rev-vdW-DF2 predicts that a layer of atomic H on the (111) facet of Mo (θ_H = 15.5 atoms/nm²) (remark: this method missed its lab check on pure metals) has an average adsorption energy per hydrogen atom relative to ½ H2(g), exothermic adsorption negative of -0.49 eV.
rev-vdW-DF2 gives a layer of H adatoms on Co/Si-terminated CoSi2(110) (θ_H = 9.9 atoms/nm²) (remark: this method missed its lab check on pure metals; metastable, as a structure with another adatom moved lies lower) an average adsorption energy per hydrogen atom relative to ½ H2(g), exothermic adsorption negative of -0.30 eV.
rev-vdW-DF2 predicts that a layer of atomic H on the Pd(111) surface (10.1 H atoms/nm²) (remark: this method missed its lab check on pure metals) has an average adsorption energy per hydrogen atom relative to ½ H2(g), exothermic adsorption negative of -0.54 eV.